{"compound": "tetragonal Pd2TaZn(110) surface", "space_group": "#123", "system": "8.0 Å film", "method": "DFT-LDA", "remark": "doubtful: it includes the strain energy of another functional's geometry", "γ_surf [J/m²]": 2.34}
{"compound": "tetragonal C2RuU2(001) surface", "space_group": "#139", "system": "18.5 Å film", "method": "DFT (r2SCAN)", "remark": "doubtful", "γ_surf [J/m²]": 1.90}
{"compound": "tetragonal HgNa2Se4Sn(100) surface", "space_group": "#82", "system": "16.8 Å film", "method": "DFT (PBEsol)", "γ_surf [J/m²]": 0.20}
{"compound": "monoclinic AgCa5(010) surface", "space_group": "#12", "system": "7.7 Å film", "method": "DFT (PBEsol)", "γ_surf [J/m²]": 0.62}
{"compound": "hexagonal AgAu3Pd3(0001) surface", "space_group": "#176", "system": "11.7 Å film", "method": "DFT (r2SCAN)", "γ_surf [J/m²]": 1.14}
{"compound": "tetragonal AgHf(001) surface", "space_group": "#129", "system": "19.6 Å film", "method": "PET-OMat-S (machine-learned potential)", "γ_surf [J/m²]": 2.40}
{"compound": "CaIrGaAl", "space_group": "C2/m", "system": "(001) surface, 21.3 Å film", "method": "hybrid DFT (HSE06)", "remark": "doubtful: it includes the strain energy of another functional's geometry", "γ_surf [J/m²]": 1.10}
{"compound": "monoclinic AuI6Tl(110) surface", "space_group": "#12", "system": "12.9 Å film", "method": "r2SCAN+SOC", "remark": "doubtful: it includes the strain energy of another functional's geometry", "γ_surf [J/m²]": 0.07}
{"compound": "rhombohedral Ag3Mg2Sc2(0001) surface", "space_group": "#166", "system": "7.1 Å film", "method": "r2SCAN+SOC", "γ_surf [J/m²]": 0.78}
{"compound": "rhombohedral HfN2Y(11-20) surface", "space_group": "#166", "system": "8.2 Å film", "method": "SevenNet-0 (machine-learned potential)", "γ_surf [J/m²]": 1.85}
{"compound": "rhombohedral Ir3Ru(11-20) surface", "space_group": "#166", "system": "4.0 Å film", "method": "DFT (PBEsol)", "γ_surf [J/m²]": 3.30}
{"compound": "LaCuIrGe2", "space_group": "I-4m2", "system": "(100) surface, 4.2 Å film", "method": "DFT-LDA", "remark": "doubtful: it includes the strain energy of another functional's geometry", "γ_surf [J/m²]": 1.27}
{"compound": "orthorhombic Co4Ni(010) surface", "space_group": "#71", "system": "3.5 Å film", "method": "EAM (force field)", "γ_surf [J/m²]": 3.54}
{"compound": "orthorhombic thallium(I) triiodide(010) surface", "space_group": "#62", "system": "6.2 Å film", "method": "DFT (PBEsol)", "γ_surf [J/m²]": 0.06}
{"compound": "tetragonal Co2PdSc3(110) surface", "space_group": "#123", "system": "6.7 Å film", "method": "hybrid DFT (HSE06)", "remark": "doubtful: it includes the strain energy of another functional's geometry", "γ_surf [J/m²]": 1.62}
{"compound": "tetragonal C3Hf2V(110) surface", "space_group": "#139", "system": "6.7 Å film", "method": "rev-vdW-DF2", "remark": "doubtful: it includes the strain energy of another functional's geometry", "γ_surf [J/m²]": 1.70}